First-principles data

Ir in Fm-3m, no. 225, random substitution of iridium by germanium, N_defects/N_sites = 5.8/100 by r2SCAN on PBEsol geometries => approx. Ir share of PDOS(E_F) 99 %, approx. Ge share of PDOS(E_F) 1 %
Ta in Im-3m, no. 229, random substitution of tantalum by germanium, N_defects/N_sites = 6.0/100 by r2SCAN on PBEsol geometries => approx. Ta share of PDOS(E_F) 99 %, approx. Ge share of PDOS(E_F) 1 %
Ru in P6₃/mmc, no. 194, random substitution of ruthenium by gallium, N_defects/N_sites = 12.0/100 by r2SCAN on PBEsol geometries => approx. Ru share of PDOS(E_F) 98 %, approx. Ga share of PDOS(E_F) 2 %